DFT results

A neutral Ga atom on Si's site in clean Si(001)-2×1 (2.36 nm² cell) was studied in RPBE//r²SCAN+rVV10 (remark: r2SCAN+rVV10 missed its lab check; includes a rearrangement of the surface; may include the trapping of the dopant's carrier), where its layer-9-to-layer-4 segregation energy, beneath-dimer-row position, negative values favour segregation equals -0.22 eV. A neutral In atom on Si's site in clean silicon (001) surface with a 2×1 reconstruction (2.36 nm² cell) was studied in RPBE//r²SCAN+rVV10 (remark: r2SCAN+rVV10 missed its lab check; includes a rearrangement of the surface; may include the trapping of the dopant's carrier), where its layer-9-to-layer-4 segregation energy, beneath-dimer-row position, negative values favour segregation equals -0.77 eV.